HSE06 run on orthorhombic Zr4N (#65) finished: ΔEf = -0.79 eV per atom
r2SCAN run on SrCaF4 (Cmmm) finished: ΔEf = -4.13 eV per atom
LDA run on LiS8 (C2/m) finished: ΔEf = -0.45 eV per atom
r2SCAN+rVV10 run on hexagonal SnMoS2Se2 (#187) finished: ΔEf = -0.48 eV per atom
r2SCAN+rVV10 run on orthorhombic CsNa2Bi (#59) (remark: doubtful: it includes the strain energy of another functional's geometry) finished: ΔEf = -0.51 eV per atom
PET-OMat-S+D3(BJ) (machine-learned potential) run on orthorhombic BeZn3Se2Te2 (#25) finished: ΔEf = -0.49 eV per atom
PBEsol run on trigonal Mg5ZnO6 (#157) finished: ΔEf = -2.51 eV per atom
PET-OMat-S+D3(BJ) (machine-learned potential) run on tetragonal MgAg2SiS4 (#121) finished: ΔEf = -0.71 eV per atom
r2SCAN run on CuAlF6 (R-3) finished: ΔEf = -2.73 eV per atom
HSE06 run on tetragonal K2AsF5 (#107) finished: ΔEf = -2.55 eV per atom
PET-OMAD-S (machine-learned potential) run on monoclinic HgZnSeTe (#9) finished: ΔEf = -0.34 eV per atom
LDA run on hexagonal Mo4InGeC2 (#187) finished: ΔEf = -0.14 eV per atom